Computed values

vacancy-containing ZrO2, antipolar o-phase (Pbca), 3.12% of O lattice sites unoccupied without compensation, clamping: polar-phase (001) plane at 0% biaxial strain, orientation: lowest in energy for this phase, cell: Zr32O62
functional: HSE06 on r2SCAN+rVV10 geometries
remark: not checked against measurements
calculated energy gap (counting any defect levels): 1.9 eV

polar orthorhombic (Pca21) Hf0.5Zr0.5O2 with Ca on 6.25% of the cation sites and compensating vacancies on 3.12% of the O sites, -2% biaxially strained (111) film, disorder represented by a single Hf15Zr15Ca2O62 SQS, concerted polarization flip, polar and spacer layers exchanging roles
functional: HSE06 on r2SCAN+rVV10 geometries
calculated energy gap (at the transition state): 5.2 eV